Compound  Symmetry  System  Functional  Remark  Net spin moment of the cell [μB]  Largest spin moment on one atom [μB]
monoclinic caustic soda  P21/m, monoclinic  point defect Vac_{H}^{0}, 24-atom cell  r²SCAN  -  1  0.716
β-zirconium chloronitride  -  point defect S_{Cl}, 1 in 8  DFT-LDA  -  0.925  0.335
VHfO4  Pmn21, orthorhombic  neutral vanadium-on-Hf antisite, 24-atom cell  GGA-PBE  -  4.998  1.374
alpha-calcium difluoride  -  point defect Vac_{F}^{0}, 24-atom cell  r2SCAN+D3(BJ)-ATM  -  1  0.030
LiCH3S3  Pna21, orthorhombic  point defect Vac_{H}^{0} (site 3 of 3), 64-atom cell  PBE+D3  -  1  0.465
In3GaTeSe3  P3m1  I substituting for Se (site 1 of 3), 1 in 12  r2SCAN+D3(BJ)  doubtful  0.108  0.008
ordered LiTa0.5Nb0.5O3  R3, rhombohedral  point defect Vac_{Nb}^{0}, 40-atom cell  GGA-PBEsol  -  5  0.776
Cr2MoGe6  C222, orthorhombic  point defect Vac_{Ge}^{0} (next to 2 Cr, 5 Ge and 3 Mo), 36-atom cell  r²SCAN  doubtful: the moment doesn't fit the electron count, so bands are partly filled on this k-mesh  14.16  2.487
B2Al3P4As  R3m, rhombohedral  point defect Ge_{P} (site 2 of 4), 1 in 16  r²SCAN  doubtful: the moment doesn't fit the electron count, so bands are partly filled on this k-mesh  0.556  0.032
Al2CS  P3m1, trigonal  point defect Sn_{Al} (4-fold site), 1 in 18  DFT-LDA  doubtful: the moment doesn't fit the electron count, so bands are partly filled on this k-mesh  0.556  0.155
YScN2  P3m1, trigonal  point defect Cd_{Sc} (site 2 of 3), 1 in 9  r²SCAN  doubtful: the moment doesn't fit the electron count, so bands are partly filled on this k-mesh  0.598  0.043
ordered Mo0.5W0.5S2  P-6m2, hexagonal  point defect Re_{Mo}, under -1% of biaxial strain in the (0001) plane, 1 in 4  TASK  doubtful  0.292  0.138
sodium trivanadate (NaV3O8)  P21/m, monoclinic  point defect Hf_{V} (5-fold site), 16.7% Hf  r2SCAN+rVV10  -  1  0.573
wurtzite magnesium sulphide  P63mc, hexagonal  point defect Vac_{Mg}^{0}, 36-atom cell  GGA-PBEsol  -  2  0.260
wurtzite GaN  P63mc  neutral Ga vacancy, 36-atom cell  GGA-PBEsol  doubtful: the moment doesn't fit the electron count, so bands are partly filled on this k-mesh  1.417  0.461
NiMnF4  Cmmm, orthorhombic  point defect Mn_{Ni}^{0}, 24-atom cell  r2SCAN+rVV10  -  9  4.141
K2Hg2BiSb  P-6m2  neutral Bi vacancy, 24-atom cell  PBE+D4  doubtful: the moment doesn't fit the electron count, so bands are partly filled on this k-mesh  0.778  0.141
ordered HfS0.5Se1.5  P3m1, trigonal  point defect Vac_{Se}^{0} (site 6 of 6), 36-atom cell  PBE+D3(BJ)  doubtful  0.108  0.018
AlBNP  P-6m2, hexagonal  point defect B_{P}^{0}, 48-atom cell  PBE+D3(BJ)  -  0.084  0.010
Al2GaAs3  P3m1, trigonal  point defect Vac_{As}^{0} (next to 3 Al and 1 Ga), 24-atom cell  GGA-PBEsol  doubtful: the moment doesn't fit the electron count, so bands are partly filled on this k-mesh  0.777  0.045
BiSb3O4Br4  -  point defect Si_{Sb} (site 2 of 2) in a sheet, 1 in 6  DFT-LDA  doubtful  0.115  0.018
ordered W0.5Mo0.5O3  P4mm, tetragonal  point defect Vac_{Mo}^{0}, 32-atom cell  GGA-PBEsol  doubtful: the moment doesn't fit the electron count, so bands are partly filled on this k-mesh  0.903  0.130
ordered Hf0.25Zr0.75O2  Pmm2, orthorhombic  point defect Ta_{Zr} (site 2 of 2), 1 in 6  GGA-PBE  doubtful: the moment doesn't fit the electron count, so bands are partly filled on this k-mesh  0.884  0.306
zinc-blende indium(III) antimonide  F-43m, cubic  point defect Cd_{In}, 1 in 16  r²SCAN  doubtful  0.153  0.008